Calculated properties

According to DFT-r2SCAN, BaAgO2 (P42/mmc) has a computed band gap of 0.00 eV.
At the DFT-r2SCAN level, Bi2Ir2Cs (I4/mmm, #139) shows a computed band gap of 0.00 eV.
According to DFT-HSE06, platinum(II) iodide (PtI2) (P2_1/c, #14) has a computed band gap of 1.53 eV.
According to DFT-HSE06, Nb2O4BrF (Cm, #8) has a computed band gap of 2.79 eV.